formula & space group & case & functional & distance from the Ru atom to its nearest neighbour, Al (charge +2) [Å] & distance from the Ru atom to its nearest neighbour, Al (charge +1) [Å] & distance from the Ru atom to its nearest neighbour, Al (charge 0) [Å] & distance from the Ru atom to its nearest neighbour, P (charge -2) [Å] \\
\hline
ordered Ga0.25Al0.75P & #215 & Ru interstitial defect (Ru(i)), ordered alloy & HSE06 & 2.54 & 2.51 & 2.48 & 2.49 \\